{"compound": "gaseous N2O⁺", "system": "doublet, cation of: nitrous oxide", "method": "ωB97X-D3(BJ)", "lowest N Hirshfeld atomic charge [e]": 0.32, "maximum N partial atomic charge (Hirshfeld) [e]": 0.38, "Hirshfeld atomic charge of O [e]": 0.29, "lowest Hirshfeld atomic spin density among the N atoms": -0.01, "highest Hirshfeld spin population among the nitrogen atoms": 0.37, "Hirshfeld spin density on O": 0.64}